| compound | system | theory | remark | integrated IR absorption intensity per cell, summed over both in-plane polarisations [km/mol] |
|---|---|---|---|---|
| a-SiO2 (4.1 OH/nm²) | band of the N-C stretch of CH3 bonded to N (mixed with the N-C stretch of CH2 bonded to C and N; one mode per cell) at the reacting site before the step O-H* + (O)2Hf(NEtMe)2* → (O)3Hf(NEtMe)* + HNEtMe (earlier: Hf(NEtMe)4 binds at O-H and loses NEtMe as HNEtMe, then the grafted group loses NEtMe as HNEtMe to another O-H), computational cell 1.5 nm² in area | DFT (PBEsol) | not checked against measurements; one small patch, and a learned potential made the glass; rough, from few k-points | 31 |